{"formula": "HfZrO4", "sg": "Pc", "case": "Y on Hf's site, polar orthorhombic phase, Hf and Zr in alternate (001) planes, charge 0, spin 1/2, about C1 symmetry, nucleus: Zr with 7 O at 2.03 to 2.29 Å, 2.29 Å from the atom with the most spin", "xc": "PBEsol on HSE06 geometries", "remark": "a lower, rearranged state exists; the defect's images may have set the spin's place; the isotropic part is numerically unsure by about 3 MHz; the isotropic part lacks core polarization", "isotropic ⁹¹Zr hyperfine coupling a [MHz]": 3.97}
{"formula": "monoclinic ZrO2", "sg": "P21/c", "case": "Mg on Zr's site next to interstitial H, charge 0, spin 1/2, about C1 symmetry, nucleus: Zr with 7 O at 2.05 to 2.31 Å, 2.12 Å from the atom with the most spin", "xc": "HSE", "remark": "this charge is never the stable one; the isotropic part is numerically unsure by about 3 MHz; the isotropic part lacks core polarization", "isotropic ⁹¹Zr hyperfine coupling a [MHz]": 10.3}